amorphous indium-gallium oxide (1:5 In:Ga), O atom (neighbours Ga at 1.86 Å (which has 4 O), Ga at 2.00 Å (5 O), Ga at 2.05 Å (5 O), In at 2.42 Å (6 O); 2.88 Å from the defect) at interstitial H (charge -1; as H on metal; nearest metals Ga at 1.9 Å, In at 1.9 Å, Ga at 3.0 Å, Ga at 3.2 Å and Ga at 3.5 Å); r2SCAN (remark: such values missed their lab check; a learned potential made the glass; usually not the lowest form at this charge); C_Q(¹⁷O): 2.78 MHz; ηQ: 0.64